Calculated properties

| Compound | Space group | System | Method | Remark | Result |
|---|---|---|---|---|---|
| Ga1 N1 | - | V_Ga–V_N, charge +2, spin 1, about Cs symmetry, nucleus: Ga with 4 N at 1.93 to 1.94 Å, 1.93 Å from the atom with the most spin, mean of 2 alike | HSE06 | the sign means little, as η is near 1 | ⁶⁹Ga quadrupolar coupling constant CQ -6.48 MHz; nuclear quadrupole coupling asymmetry η 0.92 |
| InGaZnO4 | P2/m | F on O's site next to Li on Zn's site, Ga and Zn ordered in rows, charge +1, spin 1/2, on the O site with 3 In and 1 Zn at a mean 2.12 Å, about Cs symmetry, nucleus: Ga with 5 O at 1.85 to 2.09 Å, 1.97 Å from the atom with the most spin, mean of 2 alike | PBEsol on HSE06 geometries | - | ⁶⁹Ga quadrupolar coupling constant CQ 14.8 MHz; spin density integrated over the atom's Voronoi cell -0.006 electrons |
| beta-Ga2O3 | - | C_O–F_O, charge 0, spin 1/2, on the O site with 3 Ga at a mean 1.91 Å and the O site with 3 Ga at a mean 1.87 Å, about C1 symmetry, nucleus: Ga with 3 O at 1.87 to 1.91 Å and 1 C at 1.89 Å, 1.89 Å from the atom with the most spin | DD-PBE0 on HSE06 geometries | this charge is never the stable one | ⁶⁹Ga quadrupolar coupling constant CQ -42.5 MHz; spin density integrated over the atom's Voronoi cell 0.013 electrons |